{"compound": "Na3Sr2CaSb2Bi", "space_group": "Amm2, No. 38", "system": "(010) slab, 13.9-Å-thick slab", "method": "GGA-PBEsol", "surface formation energy [J/m²]": 0.64}
{"compound": "MoRh2Cu", "space_group": "I4/mmm, No. 139", "system": "(100) slab, 3.8-Å-thick slab", "method": "BEEF-vdW", "remark": "doubtful: it includes the strain energy of another functional's geometry", "surface formation energy [J/m²]": 2.30}